Formula	System	Theory	Remark	s-like net spin within the atom's PAW radius [electrons]
InGaZnO4 in the amorphous phase	H atom (neighbours Zn at 1.71 Å (which has 3 O), Zn at 1.76 Å (3 O); nearest O at 2.82 and 2.90 Å) at an O vacancy holding one H (charge 0; as H on metal; the missing O was bonded to 1 Ga and 2 Zn; nearest metals Ga at 1.9 Å, Zn at 1.9 Å, Zn at 2.2 Å, Zn at 3.4 Å and Ga at 3.8 Å)	HSE06 on r²SCAN geometries	a learned potential made the glass; it may ionize in a larger cell; this form is never the stable one in HSE06	0.023